We ran DFT (r2SCAN) on hexagonal Mg2IrGa (No. 194) and found that its maximum ρλ over the transport axes is 14.4 ×10⁻¹⁶ Ω m².
We ran DFT (r2SCAN) on tetragonal V2FePt (No. 123) and found that its maximum ρλ over the transport axes is 35.3 ×10⁻¹⁶ Ω m².
When La2AgIn (Pmm2) is calculated with DFT (r2SCAN), the maximum ρλ over the transport axes is 30.9 ×10⁻¹⁶ Ω m².
We ran r2SCAN+rVV10 on hexagonal InTa3Se6 (No. 193) and found that its maximum ρλ over the transport axes is 95.8 ×10⁻¹⁶ Ω m².
When orthorhombic La2PS (No. 59) is calculated with r2SCAN+rVV10, the maximum ρλ over the transport axes is 23.1 ×10⁻¹⁶ Ω m².
When monoclinic MgAg2Ga8 (No. 12) is calculated with DFT (r2SCAN), the maximum ρλ over the transport axes is 19.7 ×10⁻¹⁶ Ω m².
We ran DFT (r2SCAN) on tetragonal MnFeAl2 (No. 123) and found that its maximum ρλ over the transport axes is 17.0 ×10⁻¹⁶ Ω m².
We ran DFT (r2SCAN) on Mn2Sb3 (R-3c) and found that its maximum ρλ over the transport axes is 48.2 ×10⁻¹⁶ Ω m².